First-principles data

The (10-12) surface of ZrN in P63/mmc was studied in DFT (r2SCAN), where its surface energy σ equals 2.07 J/m^2.